Q: What does SOGGA give for the (001) face of ZrCoGe (Pnma) (14.3 Å thick)?
A: The density of states N(E) averaged over approximately EF ± 0.2 eV is 0.889 states/eV per atom.

Task: estimate the DFT (LDA) result for Se substituting for Sb in U2SbN2 (P-3m1) (1 in 6) (remark: doubtful: it includes the strain energy of another functional's geometry).
Answer: substitutional energy -1.6 eV

Task: estimate the DFT-PBEsol result for Ag₂Cu₄Al (R3m).
Answer: density of states N(E) averaged over approximately EF ± 0.4 eV 0.301 states/eV per atom

Task: estimate the DFT (LDA) result for the (101) face of Ta₅W₄Pt (P4/mmm) (12.7 Å thick) (remark: doubtful: it includes the strain energy of another functional's geometry).
Answer: surface energy 3.8 J/m²

Task: estimate the vdW-DF2 result for substitutional rhenium on the strontium site in Sr₂SnO₄ (P4₂/ncm) (1/8 substitution).
Answer: calculated E_gap (HOMO-LUMO) 0.065 eV

Task: estimate the WC result for a neutral vacant hafnium site (13-fold site) in Co₂Hf₃Si₄ (C2/m) (27-atom host supercell, chemical potentials taken from the elemental phases) (remark: doubtful: it includes the strain energy of another functional's geometry).
Answer: formation energy 3.2 eV

Q: What does DFT-PBEsol give for the (100) face of Fe₄Pt₃Pd₂ (C2/m) (8.0 Å thick)?
A: The surface energy is 2.3 J/m².

Task: estimate the DFT-PBEsol result for the (112̄0) face of MgYAlGe₂ (P3m1) (6.4 Å thick).
Answer: density of states N(E) averaged over approximately EF ± 0.2 eV 0.391 states/eV per atom

Q: What does HSE12 give for a sheet of AuCoF6 (P-1) (1 layer)?
A: The E_vac − E_CBM is 6.9 eV.

Task: estimate the DFT-r2SCAN result for the (101̄0) face of LuCuAl (P6̄2m) (6.0 Å thick).
Answer: surface energy 1.8 J/m²

Task: estimate the DFT (LDA) result for substitutional lanthanum on the barium site in BaCrS₂ (P4/nmm) (1/8 substitution) (remark: doubtful).
Answer: net spin magnetisation per cell 0.166 μ_B and maximum site-projected spin moment 3.399 μ_B

Q: What does r2SCAN+D3(BJ) give for substitutional phosphorus on the tellurium site (site 3 of 3) in Hf₂TiSe₃Te₃ (P3m1) (1/12 substitution)?
A: The density of states N(E) averaged over approximately EF ± 0.4 eV is 0.195 states/eV per atom.

Task: estimate the r2SCAN+rVV10 result for Sc₄FeRh₃ (I4/mmm).
Answer: density of states N(E) averaged over approximately EF ± 0.4 eV 0.393 states/eV per atom

Q: What does rev-vdW-DF2 give for the (100) face of Ni₃Ge (I4/mmm) (7.2 Å thick)?
A: The density of states N(E) averaged over approximately EF ± 0.2 eV is 1.117 states/eV per atom.

Task: estimate the PET-OMat-S (machine-learned potential) result for Pd2Au3In8 (Cmmm).
Answer: shear modulus (VRH average) 17.23 GPa, Hill Young's modulus EH 47.68 GPa, VRH Poisson's ratio 0.384, isotropic aggregate VP 3.067 km/s, vt (polycrystal) 1.333 km/s and Debye temperature from elastic constants 158.3 K

Task: estimate the DFT-r2SCAN result for Ge substituting for Al (next to 1 As and 3 P) in Al4PAsSb2 (R3m) (1 in 16).
Answer: length of lattice vector a 4.177 Å, unit-cell parameter c 40.65 Å, doped-site bond distance d_avg, averaged over the 4 nearest neighbours 2.558 Å and change in average atomic volume 0.555 %

Task: estimate the DFT-PBEsol result for the (010) face of ordered Hg₀.₆Zn₀.₄Se₀.₂Te₀.₈ (Imm2) (6.6 Å thick).
Answer: surface energy 0.3 J/m²

Task: estimate the DFT-r2SCAN result for Ir₂YO₆ (P3̄1m).
Answer: maximum site-projected spin moment 0.747 μ_B

Q: What does HISS+SOC give for the (100) face of LaPtInGa₂ (P4/nmm) (8.8 Å thick)?
A: The density of states N(E) averaged over approximately EF ± 0.2 eV is 0.421 states/eV per atom.

Task: estimate the r2SCAN+rVV10 result for Ti₂VPt (Ama2).
Answer: enthalpy of formation -0.6 eV per atom

Task: estimate the BEEF-vdW result for a neutral vacant iridium site in Y₂Ir₃Ga (P6₃/mmc) (36-atom host supercell, chemical potentials taken from the elemental phases) (remark: doubtful: it includes the strain energy of another functional's geometry).
Answer: formation energy 2.2 eV

Task: estimate the HSE12s result for neutral aluminum on the nickel site (site 2 of 4) in Ni₇Al₃ (C2/m) (30 atoms/cell).
Answer: density of states N(E) averaged over approximately EF ± 0.4 eV 0.346 states/eV per atom

Q: What does DFT-PBEsol give for ordered CaPbTe₁.₅S₀.₅ (I4/mmm)?
A: The enthalpy of formation is -1.0 eV per atom.

Task: estimate the DFT-PBEsol result for substitutional sulfur on the fluorine site in K₄H₃F (Pm3̄m) (1/4 substitution).
Answer: net spin magnetisation per cell 1 μ_B and maximum site-projected spin moment 0.266 μ_B